Computed values

Ba$_2$InPO$_6$ in #225, +0.75% biaxial strain in the (001) plane | PBEsol | calculated band gap 0.51 eV
InPS$_3$Se in #1, +3% uniaxial strain along [001], other dimensions held | HSE06 | calculated band gap 3.18 eV
RbNaTeCl$_6$ in #149 | LDA | mean electron mass 1.11 electron masses
ordered Cd$_{0.5}$Zn$_{0.5}$SnSb$_2$ in #82, at 4.5 GPa | PET-OMat-S (machine-learned potential) | lowest optical phonon at the zone centre (negative if imaginary) 15.89 cm⁻¹
Ir$_4$BiSb$_3$P$_4$ in #1 | PET-OMat-S (machine-learned potential) | transverse speed of sound in a polycrystal 2.824 km/s | elastic Debye temperature 348.2 K
TaNbMoNi in #216 | mBEEF | volume 15.2 Å³ per atom
Mo$_2$RhPt in #47 | PBEsol+DMFT | largest lasting moment of a d shell in the paramagnet 0.116 μB | largest instantaneous moment of a d shell 1.771 μB | mass enhancement of the quasiparticles 1.126
NbTaV in #74, +3% shear strain between [100] and [001] | r²SCAN (remark: without LO-TO splitting) | top optical phonon 330 cm⁻¹
chalcopyrite zinc germanium nitride, -0.5% biaxial strain in the (001) plane | r²SCAN | strain normal to the (001) plane 0.548 %
NaGaAs in C2/m, -1% biaxial strain in the (001) plane | BEEF-vdW (remark: without LO-TO splitting) | top optical phonon 249 cm⁻¹
MnCuGa in #194 | PBEsol | density of states within about 0.2 eV of the Fermi level 0.580 states/eV per atom | spin polarisation near the Fermi level -32.46 % | largest spin moment on one atom 2.910 μB
ordered RbLiZn$_{0.5}$Cd$_{0.5}$Se$_2$ in #21 | MACE-MPA-0+D3(BJ) (machine-learned potential) | shear modulus (Hill average) 15.13 GPa | Young's modulus (Hill average) 37.85 GPa | Poisson's ratio (Hill average) 0.251 | longitudinal speed of sound in a polycrystal 3.184 km/s | transverse speed of sound in a polycrystal 1.837 km/s | elastic Debye temperature 207.3 K
Cd$_4$SnTe$_5$ in #160, on the lattice of Cd4ZnTe5 | HSE06 (remark: without LO-TO splitting) | top optical phonon 175 cm⁻¹
GeIrF$_6$ in #148 | r²SCAN | density of states within about 0.2 eV of the Fermi level 0.311 states/eV per atom
Ca$_2$BiInS$_5$ in #36 | r²SCAN | volume 23.6 Å³ per atom
ordered ScNbSn$_{0.75}$Ge$_{0.25}$ in #107 | AM05 (remark: doubtful: it includes the strain energy of another functional's geometry) | energy of formation -0.49 eV per atom